Calculated properties

Calculations on LiTiRhGe (lithium titanium rhodium germanide) (space group No. 216) with r²SCAN yield a bulk modulus B of 155 GPa.

With HSE, we obtain for KHgH3 (potassium mercury hydride) (space group No. 221) a formation enthalpy of 0.09 eV atom⁻¹.

As measured, SnS (α, herzenbergite) has a band gap of 1.1 eV (bulk). Calculations on SnS (tin sulfide) (space group No. 194) with rSCAN yield a calculated Eg of 0.00 eV.

Calculations on MgSc5Ni3Au3 (space group Imm2) with GGA-PBEsol yield a N(E) within ~0.4 eV of EF of 0.642 states/eV per atom.

With GGA-PBEsol, we obtain for the Ir-Ni-Pd compound IrNiPd4 (space group No. 38) ((001) in-plane biaxial strain of -1.5%) a volume per atom of 13.7 Å³/atom.

With r²SCAN, we obtain for C6H7NO3 (space group P21/m) an effective mass of electrons of 2.95 mₑ.

With r²SCAN, we obtain for Y3GaO (yttrium gallium oxide) (space group No. 221) a formation enthalpy of -1.57 eV atom⁻¹.

Calculations on Cs3RhH6 (space group Fm-3m) with GAM yield a formation enthalpy of -0.16 eV atom⁻¹.